YSc2Al2N5 in C2/m, (001) biaxial strain, ε = +0.5%
functional: HSE06
theoretical energy band gap: 1.88 eV

PtPdCuGa in P4mm
functional: HSEsol
theoretical energy band gap: 0.00 eV

SiGe in P-6m2, (10-10) biaxial strain, ε = +1.5%
functional: evGW0@r²SCAN
theoretical energy band gap: 0.82 eV
experiment: Si0.5Ge0.5 (alloy, amorphous): optical gap = 1.45 eV (film, hydrogenated a-Si,Ge:H, about 50 at.% Ge, glow discharge, Tauc plot)

PdAu2Zn5 in I4/mmm
functional: r2SCAN
theoretical energy band gap: 0.00 eV

PbSiO3 (lead metasilicate) in Pmmn
functional: r²SCANh
theoretical energy band gap: 4.53 eV

4H-silicon carbide
functional: HSE06
theoretical energy band gap: 3.17 eV
experiment: band gap = 3.2 eV (4H, 300 K)

Ac2SiI2 in P-3m1, (0001) biaxial strain, ε = -1%
functional: r²SCANh
theoretical energy band gap: 0.85 eV

CuAg4 in Immm
functional: r2SCAN
theoretical energy band gap: 0.00 eV

C5H4N2O3S2 in P-1
functional: HSE06+D3
theoretical energy band gap: 3.25 eV

In5Ga3N8 in C222
functional: r2SCAN
theoretical energy band gap: 0.65 eV

Al3Se2S in C2/m, chemically ordered, Immm
functional: SG4
theoretical energy band gap: 0.00 eV

FeCo3Pd in P-1, +1% uniaxial strain along [010]
functional: r2SCAN
theoretical energy band gap: 0.00 eV